{"compound": "Ge2Sn3S7Se3", "space_group": "No. 156", "method": "r2SCAN+D3(BJ)", "hole mass (harmonic mean over directions) [m_e]": 0.520, "shear modulus (Hill average) [GPa]": 22.14, "Young's modulus (Hill average) [GPa]": 55.19, "elastic constant C11 [GPa]": 133.0, "elastic constant C12 [GPa]": 39.44}
{"compound": "Li2SrTe2", "space_group": "No. 139", "method": "revTPSS", "remark": "doubtful", "hole mass (harmonic mean over directions) [m_e]": 0.577}
{"compound": "MgAg2Sr2O2Se2", "space_group": "No. 139", "method": "AK13", "hole mass (harmonic mean over directions) [m_e]": 0.749}
{"compound": "Mg5Se2Te3", "space_group": "R3m", "method": "MS1", "hole mass (harmonic mean over directions) [m_e]": 0.598}
{"compound": "strontium carbonate", "space_group": "No. 160", "method": "revTPSS", "hole mass (harmonic mean over directions) [m_e]": 1.889}
{"compound": "SnMgK2Se4", "space_group": "No. 82", "method": "DFT-r2SCAN", "hole mass (harmonic mean over directions) [m_e]": 0.774}
{"compound": "Sr2TeCl2", "space_group": "No. 164", "method": "WC", "remark": "doubtful", "hole mass (harmonic mean over directions) [m_e]": 0.746}
{"compound": "RbGeH2", "space_group": "No. 5", "method": "DFT (LDA)", "hole mass (harmonic mean over directions) [m_e]": 1.749}
{"compound": "Ti2HfBa3O9", "space_group": "No. 164", "method": "mBEEF", "hole mass (harmonic mean over directions) [m_e]": 1.301}
{"compound": "YGeNO2", "space_group": "No. 74", "method": "DFT-PBEsol", "hole mass (harmonic mean over directions) [m_e]": 0.724}
{"compound": "Ga5ScCa4O13", "space_group": "No. 82", "method": "DFT-PBEsol", "remark": "doubtful", "hole mass (harmonic mean over directions) [m_e]": 3.773}
{"compound": "Hf3S4Se2", "space_group": "No. 156", "method": "SOGGA11", "hole mass (harmonic mean over directions) [m_e]": 0.337}
{"compound": "ordered SrSe0.8Te0.2", "space_group": "No. 71", "method": "HLE16", "hole mass (harmonic mean over directions) [m_e]": 0.695}
{"compound": "gallium orthoniobate", "space_group": "No. 216", "method": "BLYP", "remark": "doubtful", "hole mass (harmonic mean over directions) [m_e]": 3.729}
{"compound": "Cu2BeBr4", "space_group": "No. 121", "method": "r2SCAN+D4", "hole mass (harmonic mean over directions) [m_e]": 1.358}
{"compound": "Ga4InAs4P", "space_group": "No. 44", "method": "DFT (LDA)", "hole mass (harmonic mean over directions) [m_e]": 0.075}